At the HSE06 hybrid DFT level, interstitial H next to interstitial O in bixbyite In2O3 (space group Ia-3) (net spin 0 μB at charge +1 and 1 μB at charge 0, in a metastable form at charge +1) (remark: a lower electronic state was found; one charge is never the lowest (negative U); one vibration describes it poorly; the host also self-traps holes; from an extrapolated curve; such barriers missed their lab check, and real ones can be far lower) shows a Marcus capture barrier (hole capture at charge 0) of 0.16 eV.